Crystal & Symmetry & Functional & Bulk modulus [GPa] \\
\hline
IrPt3Sb4 & P-3m1, trigonal & DFT-r2SCAN & 145 \\
TiRh3Ga2 & Cmme, orthorhombic & DFT-r2SCAN & 216 \\
Tl3Ta24S16 & P-1 & DFT-r2SCAN & 77 \\
MgMoN2 & P-6m2 & DFT-r2SCAN & 260 \\